{"formula": "Fe5PtPdNi", "sg": "Amm2", "case": "-0.5% biaxial strain in the (001) plane", "xc": "EAM (force field)", "energy relative to the unstrained cell [meV/atom]": 0.171, "mean in-plane stress, positive in tension [GPa]": -0.461}
{"formula": "HgZn5S4Te2", "sg": "R3, no. 146", "xc": "r²SCAN", "formation energy [eV per atom]": -0.71}